SrMgZnSb2O8 (space group P3, trigonal) by sX-LDA (remark: doubtful: it includes the strain energy of another functional's geometry) → mixing energy relative to SrMg2Sb2O8 and SrZn2Sb2O8 in the P-3 structure -0.176 meV atom⁻¹